1. monoclinic Hf3Ni2Pd2As4 (space group #6): r²SCAN bulk modulus 142 GPa
2. orthorhombic Ti2Co (space group #63): r²SCAN interband ε2 (3 eV) 21, interband ε2 (5 eV) 8.9
3. monoclinic Y4SiAs2S (space group #10): r²SCAN reflectance (450 nm) 34 %, reflectance (550 nm) 35 %, reflectance (633 nm) 35 %, reflectance (650 nm) 35 %
4. tetragonal Sr2NiWO6 (strontium nickel tungstate) (space group #87): r2SCAN+U electrons per atom (filled shells, Ni 3d) 8.2, band centre from the valence band top (filled shells, Ni 3d) -2.37 eV, electrons per atom (filled shells, W 5d) 3.0, band centre from the valence band top (filled shells, W 5d) -4.41 eV, electrons per atom (filled shells, O 2p) 5.1, band centre from the valence band top (filled shells, O 2p) -2.40 eV
5. orthorhombic Ag7Zn5Sn (space group #44): r²SCAN interband ε2 (3 eV) 8.5, interband ε2 (5 eV) 3.5
6. rhombohedral Sm2H4S (space group #166): r²SCAN energy of formation -1.2 eV per atom
7. cubic Rb2PmPuO6 (space group #225): r²SCAN sizes of spin moments without 4f moments (with spin-orbit coupling, Pu) 1.12 μB
8. NdRu2Si2 (space group I4/mmm): r²SCAN elastic constant (C11) 279 GPa, elastic constant (C12) 119 GPa, elastic constant (C13) 81.4 GPa, elastic constant (C33) 192 GPa, elastic constant (C44) 82.7 GPa, elastic constant (C66) 124 GPa
9. rhombohedral ThHfFe2H6 (space group #166): r²SCAN distance to the next valence band 0.11 eV
10. tetragonal ScZrRuAg (space group #99): r²SCAN reflectance (450 nm) 45 %, reflectance (550 nm) 47 %, reflectance (633 nm) 49 %, reflectance (650 nm) 50 %
11. tetragonal ScMg3In4 (space group #139): r²SCAN interband ε2 (3 eV) 14, interband ε2 (5 eV) 3.0
12. monoclinic CsTl2U3Se8 (space group #8): r2SCAN+rVV10 magnetisation 0.12 T, spin polarisation at Fermi level 100 %
13. tetragonal Ti4AgIn3 (space group #139): r²SCAN electrons per atom (filled shells, In 5p) 2.6, band centre from the Fermi level (filled shells, In 5p) -3.08 eV
14. Gd3TaO7 (space group Cmcm): HSE theoretical band gap 4.8 eV
15. CaMg5Bi4 (space group P-3m1): r2SCAN+rVV10 mean electron mass 0.29 electron masses
16. tetragonal Ti2NiRu (space group #123): r²SCAN plasma frequency 3.49 eV, rms Fermi velocity 3.49 ×10⁵ m/s, resistivity times mean free path 15.3 ×10⁻¹⁶ Ω m², lowest plasma frequency 3.35 eV, highest plasma frequency 3.76 eV, resistivity times mean free path along best axis 14.0 ×10⁻¹⁶ Ω m²
17. La3Ag3Au2 (space group P-62m): r²SCAN states at Fermi level with spin-orbit coupling 0.72 per eV per atom
18. tetragonal Sc5Mg2Ni2Au (space group #127): r²SCAN reflectance (450 nm) 52 %, reflectance (550 nm) 49 %, reflectance (633 nm) 53 %, reflectance (650 nm) 54 %
19. orthorhombic LaRe2Si2 (space group #74): r²SCAN absorption of a small sphere in water (400 to 700 nm) 8.2 μm²/μm³, absorption of a small sphere in water (700 to 1350 nm) 3.4 μm²/μm³
20. rhombohedral AgIn3Sn2Se8 (space group #160): r2SCAN+rVV10 bulk modulus 54 GPa
21. monoclinic Ba2Y2Zn8O13 (space group #8): r²SCAN mean Bader charge (Ba) 1.59 e, mean Bader charge (Y) 2.22 e, mean Bader charge (Zn) 1.24 e, mean Bader charge (O) -1.35 e
22. monoclinic Sc2ZrTiN4 (space group #10): r²SCAN mean Bader charge (Sc) 1.80 e, mean Bader charge (Zr) 2.13 e, mean Bader charge (Ti) 1.86 e, mean Bader charge (N) -1.90 e
23. Sr3Ge2 (space group P4/mbm): r²SCAN bulk modulus 33 GPa
24. full-Heusler Fe2VGe: r²SCAN elastic constant (C11) 279 GPa, elastic constant (C12) 133 GPa, elastic constant (C44) 132 GPa